{"compound": "Rh4CuAl5", "space_group": "P-6m2", "method": "r2SCAN+SOC", "enthalpy of formation [eV/atom]": -0.68}
{"compound": "Ti2Pt2GeSi", "space_group": "R3m, #160", "method": "r2SCAN", "enthalpy of formation [eV/atom]": -1.02}